At the MACE-MPA-0 (machine-learned potential) level, intermetallic CoPt (Pnma) shows a B0 of 231 GPa.
At the DFT (PBEsol) level, hafnium iron nitride (Hf₂FeN) (P6₃/mmc) shows a lattice parameter along the a axis of 3.118 Å, a cell parameter along the c axis of 13.09 Å, a mass density of 12.87 g/cm^3 and an average nearest-neighbor distance of 2.347 Å.
According to optPBE-vdW, sodium scandium titanium sulfide (Na₂ScTiS₄) (P2/m) has a magnetic moment per atom of 0.1 μB/atom.
According to r2SCAN+rVV10, SiSe (Imma) has a calculated minimum direct band gap of 0.198 eV.
At the r2SCAN+rVV10 level, intermetallic CrAg₃ (I4/mmm) shows a magnetic moment per atom of 0.0 μB/atom.
At the DFT-LDA level, RbAuS2 (Cmcm) shows an effective mass of electrons of 0.57 m_e.
At the SOGGA level, GeS₃ (P2₁/m) (remark: doubtful: the gap is so narrow that the bands may be crossed or inverted) shows a calculated minimum direct band gap of 0.279 eV.
At the r2SCAN meta-GGA level, 1T-PdSe2 (P-3m1) (+2.4% uniaxial strain along [0001], other dimensions held) shows a density of states within about 0.2 eV of the Fermi energy of 0.366 states/eV per atom, a ⟨vF⟩ of 4.630 10⁵ m/s, an energy relative to the unstrained structure of 1.378 meV/atom and an axial stress under uniaxial loading (tensile positive) of 0.753 GPa.